r2SCAN meta-GGA run on (111)-twinned MnP-type NiSi with Ni replaced by Ru at the twin boundary, boundary loaded with 2.63 solute atoms per nm² finished: d_min(Ru-Si) = 2.39 Å, d_min(Ru-Ni) = 2.73 Å, Bader charge of the Ru solute = -0.76 e, Δδn (normal expansion, relative to clean GB) = 0.01 Å